Calculations on Nb2Ti3C5 (C2/m) with HSE yield a calculated bandgap energy of 0.00 eV.
Calculations on Al₃InP₃Sb (#6) with HSE yield a calculated bandgap energy of 1.24 eV.
With HSE12s, we obtain for the (010) surface of CaZnAs (C2/m) (10.5 Å film) a calculated bandgap energy of 0.82 eV.
With GW (G0W0 from PBE), we obtain for PbSnLa₄O₁₀ (#10) a calculated bandgap energy of 2.25 eV.
Calculations on a slab model of the (100) surface of RbO₂ (rubidium superoxide) (approximately 10 Å thick, with Cs on the outermost Rb sites) with r²SCAN yield a calculated bandgap energy of 0.00 eV.
Calculations on Zn₂Ca₂Sr₅Ba₃ (#44) with r²SCAN yield a calculated bandgap energy of 0.00 eV.
With GGA-PBEsol, we obtain for TaV4Pd (Cmmm) a calculated bandgap energy of 0.00 eV.
Calculations on the (11-20) surface plane of AlNb₄C₂P (#187) (7.9-Å-thick slab) with GGA-PBEsol yield a calculated bandgap energy of 0.00 eV.
With GLLB-SC, we obtain for the (11-20) surface plane of SnGeSeTe (#160) (4.2-Å-thick slab) a calculated bandgap energy of 1.81 eV.
Calculations on the (11-20) surface of CaZnGe (P63/mmc) (4.2 Å film) with GGA-PBEsol yield a calculated bandgap energy of 0.00 eV.
Calculations on the (10-10) surface plane of SnRh (#194) (10.1-Å-thick slab) with LDA yield a calculated bandgap energy of 0.00 eV.
With HSE, we obtain for Cs3KNa2As2 (C2/m) a calculated bandgap energy of 0.55 eV.
With PBEsol+DMFT, we obtain for the (001) surface plane of V₄MgS₈ (#216) (4.9-Å-thick slab) a calculated bandgap energy of 0.00 eV.
Calculations on the (11-20) surface plane of Ni₃PtCo (#160) (6.4-Å-thick slab) with HSE yield a calculated bandgap energy of 0.00 eV.
With r2SCAN0, we obtain for SnPb₂CaTeS₃ (#6) a calculated bandgap energy of 1.57 eV.
Calculations on the (010) surface plane of CuNiYLa (#38) (5.6-Å-thick slab) with LDA yield a calculated bandgap energy of 0.00 eV.
With HSE12s, we obtain for ZnHgTe₂ (#122) a calculated bandgap energy of 1.08 eV.
Calculations on the (10-10) surface plane of NiCa₆Sb₂ (#189) (7.1-Å-thick slab) with PBEsol+DMFT yield a calculated bandgap energy of 0.00 eV.
With HISS, we obtain for Fe₂La₃N₃P₂ (#139) a calculated bandgap energy of 0.00 eV.
Calculations on the (110) surface plane of SnAu₃Ag (#15) (9.1-Å-thick slab) with LDA yield a calculated bandgap energy of 0.00 eV.
Calculations on the (001) surface of TiRuO3 (P21/m) (13.4 Å film) with r²SCAN yield a calculated bandgap energy of 0.85 eV.
With r²SCAN, we obtain for BaCa2Ag3O6 (C2/m) a calculated bandgap energy of 0.00 eV.
With HSE, we obtain for In2Ga3As4Sb (Imm2) a calculated bandgap energy of 0.65 eV.
With HSE, we obtain for Ti5Ru4Rh (P4/mmm) a calculated bandgap energy of 0.00 eV.